Calculated properties

Q: What does GGA-PBEsol give for the band of the Si-O stretch of OH bonded to Si and Sn (one mode per cell) at the reacting site after the step Sn-O-H* + HfCl4 → Sn-O-HfCl3* + HCl (earlier: SnCl4 binds at O-H and loses Cl as HCl, then H2O replaces the grafted group's Cl with OH, releasing HCl (three times)) on alpha-cristobalite SiO2 (101) surface carrying 4.9 × 10¹⁴ single silanols/cm² (1.6 nm² per periodic cell) (remark: not checked against measurements; the product may have lower forms; less sure, as it couples to atoms that were held; rough, from few k-points)?
A: The per-cell infrared absorption intensity summed over x and y in the surface plane is 220 km/mol.